DFT results

Compound & Symmetry & Case & lab value & Functional & Remark & Result \\
\hline
W-Ir-Ni compound W2IrNi & Pmm2, no. 25 & - & - & optB88-vdW & - & cell volume per atom 14 A^3/atom \\
CsAuMgTe2 (cesium gold magnesium telluride) & Cmme, no. 67 & biaxial ε∥ = -3%, (010) plane & - & SevenNet-0 (machine-learned potential) & - & strain-induced change in total energy 4.088 meV per atom; half-trace of the in-plane stress tensor (compression negative) -0.585 GPa \\
BTaO4 & I41/amd & - & - & r2SCAN & - & formation energy -2.9 eV per atom \\
BeCdZn2Se4 & R3m & - & - & PBEsol & without LO-TO splitting & top zone-centre optical mode 523 cm⁻¹ \\
Ti-Rh-Zn-Al compound TiRh4Zn2Al & P4/mmm, no. 123 & - & - & PET-OMat-S (machine-learned potential) & - & K0 186 GPa \\
ordered Hf1.5Ti0.5Sn & Fmm2, no. 42 & lattice parameters set to Hf3TiGe2 values & - & r2SCAN & doubtful & average DOS within approximately ±0.2 eV of the Fermi level 0.264 states/eV per atom \\
Ba4SrAu2S8 & I4/mmm & - & - & MACE-MPA-0 (machine-learned potential) & - & elastic constant C44 15.63 GPa; highest Gamma-point phonon wavenumber of the calculated cell 294.6 cm⁻¹; Poisson's ratio νH in the Hill approximation 0.321; longitudinal wave speed cL in a polycrystal 3.465 km/s; polycrystalline shear wave velocity 1.778 km/s; Debye temperature from elastic constants 195.9 K \\
ordered GaMo0.5W0.5O4F & P-4m2, no. 115 & - & - & HSE06 & - & highest Gamma-point phonon wavenumber of the calculated cell 1050 cm⁻¹ \\
FeS (iron sulfide) & P4/nmm, no. 129 & [100] axis strained by +2%, remaining dimensions unchanged & - & LDA & without LO-TO splitting & top zone-centre optical mode 430 cm⁻¹ \\
VBiO5 (vanadium bismuth oxide) & C2/c, no. 15 & biaxial ε∥ = +0.75%, (001) plane & - & PBEsol & - & min. optical phonon freq. at Γ (imag. as negative) 33.06 cm⁻¹ \\
V3B2 (vanadium boride) & P4/mbm, no. 127 & - & band gap 0 eV (metallic, no gap) & SOGGA & - & calculated bandgap energy 0.0 eV \\
Al3GaGeAs2Se & Cm & - & - & MACE-MPA-0+D3(BJ) (machine-learned potential) & - & cell volume per atom 23 A^3/atom \\
Ti3Se5Te & P3m1, no. 156 & - & - & LDA & - & average DOS within approximately ±0.2 eV of the Fermi level 0.385 states/eV per atom \\
HfZr4Se10 & P-3m1 & - & - & r2SCAN+rVV10 & - & cell volume per atom 26 A^3/atom \\
Ti-Zn-Bi compound TiZnBi & I4/mmm, no. 139 & strained +1.8% in shear between [110] and [001] & - & r2SCAN & - & average DOS within approximately ±0.2 eV of the Fermi level 0.567 states/eV per atom; strain-induced change in total energy 0.946 meV per atom; shear component of the stress tensor 0.824 GPa \\
Pd-Pt-Ag compound Pd4PtAg4 & I4/mmm, no. 139 & - & - & r2SCAN & - & average DOS within approximately ±0.2 eV of the Fermi level 0.463 states/eV per atom \\